DFT results

Q: What does MACE-MPA-0 (machine-learned potential) give for Cs3Na3Sb2 (space group P3m1)?
A: The C<sub>44</sub> is 5.03 GPa, the ν<sub>H</sub> is 0.235, the longitudinal sound velocity v<sub>l</sub> (polycrystalline) is 2.384 km s⁻¹, the polycrystalline transverse sound velocity is 1.402 km s⁻¹ and the Debye temperature from elastic wave velocities is 129.3 K.

Q: What does PET-OMat-S (machine-learned potential) give for tetragonal Hf<sub>6</sub>Ga<sub>2</sub>C (space group P4/mmm) (fixed Ti<sub>6</sub>Ga<sub>2</sub>C cell)?
A: The C<sub>44</sub> is 120.2 GPa, the ν<sub>H</sub> is 0.316, the longitudinal sound velocity v<sub>l</sub> (polycrystalline) is 5.263 km s⁻¹, the polycrystalline transverse sound velocity is 2.730 km s⁻¹ and the Debye temperature from elastic wave velocities is 366.8 K.

Q: What does MACE-MPA-0 (machine-learned potential) give for tetragonal CaAuAg<sub>3</sub> (space group I4mm)?
A: The C<sub>44</sub> is 19.16 GPa and the ν<sub>H</sub> is 0.406.

Task: estimate the MACE-MPA-0 (machine-learned potential) result for tetragonal BaSe<sub>2</sub>S (space group P-42<sub>1</sub>m).
Answer: C<sub>44</sub> 12.38 GPa and ν<sub>H</sub> 0.358

Q: What does PBEsol give for cubic NbRu<sub>2</sub>Mg (space group Fm-3m)?
A: The C<sub>44</sub> is 92.33 GPa, the ν<sub>H</sub> is 0.309, the longitudinal sound velocity v<sub>l</sub> (polycrystalline) is 6.075 km s⁻¹, the polycrystalline transverse sound velocity is 3.193 km s⁻¹ and the Debye temperature from elastic wave velocities is 432.4 K.

Q: What does PET-OMat-S (machine-learned potential) give for trigonal RuCo<sub>2</sub>NiAl<sub>2</sub> (space group P3m1)?
A: The C<sub>44</sub> is 69.93 GPa, the ν<sub>H</sub> is 0.305, the longitudinal sound velocity v<sub>l</sub> (polycrystalline) is 6.190 km s⁻¹, the polycrystalline transverse sound velocity is 3.278 km s⁻¹ and the Debye temperature from elastic wave velocities is 475.6 K.

Task: estimate the PET-OMAD-S (machine-learned potential) result for Sn2GeSi (space group P-6m2).
Answer: C<sub>44</sub> 22.57 GPa, ν<sub>H</sub> 0.284, Vickers hardness (empirical model) 4.025 GPa, longitudinal sound velocity v<sub>l</sub> (polycrystalline) 4.176 km s⁻¹, polycrystalline transverse sound velocity 2.292 km s⁻¹ and Debye temperature from elastic wave velocities 251.5 K

Task: estimate the MACE-MPA-0 (machine-learned potential) result for Co4Cu (space group R-3m).
Answer: C<sub>44</sub> 74.07 GPa, ν<sub>H</sub> 0.295, longitudinal sound velocity v<sub>l</sub> (polycrystalline) 5.841 km s⁻¹, polycrystalline transverse sound velocity 3.149 km s⁻¹ and Debye temperature from elastic wave velocities 469.1 K